Q: What does HSE06+D3 give for TlAlTe2 (I-42d, No. 122)?
A: The volume is 33 Å³ per atom.

Q: What does harmonic phonons (r²SCAN, with PBEsol+U's Born charges) give for potassium trifluorochromate(II) (Pnma, No. 62)?
A: The lowest optical phonon at Γ (negative if imaginary) by r2SCAN is -13 cm⁻¹, the highest phonon at Γ without the LO shift by r2SCAN is 517 cm⁻¹, the lowest phonon among the waves that double the cell (negative if imaginary) by r2SCAN is 36 cm⁻¹ and the top of the phonon spectrum by r2SCAN is 595 cm⁻¹.

Task: estimate the r²SCAN result for V3Mo3C5 (Cm, No. 8).
Answer: density 7.21 g/cm³, energy above competing phases 73 meV/atom, cohesive energy 6.60 eV/atom and states at Fermi level 0.46 per eV per atom

Task: estimate the r²SCAN result for Li2BeF4 (Cmcm) (remark: without LO-TO splitting).
Answer: highest zone-center phonon frequency 917 cm⁻¹

Q: What does HSE give for Ge6W8Mo3As6Te6Se2S14 (P3, No. 143)?
A: The calculated band gap is 0.8 eV.

Task: estimate the r²SCAN+U+rVV10 result for V2IClF4 (Pmma, No. 51).
Answer: shear modulus 18.3 GPa and Young's modulus 46.6 GPa

Q: What does r²SCAN+rVV10 give for NF3 (P63)?
A: The formation energy is -0.6 eV per atom.

Task: estimate the DD-r²SCANH with spin-orbit coupling result for GaGe2AsH2Cl2 (P3m1, No. 156).
Answer: calculated band gap 1.8 eV